{"compound": "SiHF₃(ads) on Pt(111)", "method": "detailed balance with unit sticking on r²SCAN+rVV10//rev-vdW-DF2", "remark": "the same calculation in rev-vdW-DF2 missed its lab check on binding energies; some starts fell apart, so it may be short-lived", "log10 of the thermal desorption rate constant k_des in s⁻¹ at 200 °C": 12.0, "log10 of the thermal desorption rate constant k_des in s⁻¹ at 300 °C": 12.4, "log10 of the thermal desorption rate constant k_des in s⁻¹ at 400 °C": 12.7}
{"compound": "CO adsorbed on Al-terminated D023-ZrAl3(110)", "method": "detailed balance with unit sticking on rev-vdW-DF2", "remark": "this method missed its lab check on binding energies", "log10 of the thermal desorption rate constant k_des in s⁻¹ at 200 °C": 4.8, "log10 of the thermal desorption rate constant k_des in s⁻¹ at 300 °C": 6.6, "log10 of the thermal desorption rate constant k_des in s⁻¹ at 400 °C": 7.9}